Computed values

Compound	Symmetry	Method	Density of states within about 0.2 eV of the Fermi energy [states/eV per atom]
Pt5Al3	Cmmm	WC	0.308
Ta$_{3}$Cr$_{2}$	I4/mmm	DFT-r2SCAN	1.149
Zr$_{2}$Ta$_{2}$Cu	I4/mmm	rev-vdW-DF2	1.173
RuIr$_{2}$CuAl$_{4}$	P4mm	HISS	0.155